According to HSE06 ΔSCF on r2SCAN geometries, W on In's site next to a vacancy of In in InGaZnO4 (P2/m) (Ga and Zn ordered in rows, charge 0, on the In site with 6 O at 2.15 to 2.21 Å and the In site with 6 O at 2.17 to 2.23 Å, atom: In with 6 O at 2.06 to 2.43 Å, 3.3 Å from the defect) (remark: such values missed their lab check, which had only other elements) has a core-level In 3d binding-energy shift (relative to the same site in the perfect crystal) of 0.43 eV and a core-level In 3d binding-energy shift (relative to the mean over In's sites in the perfect crystal) of 0.45 eV.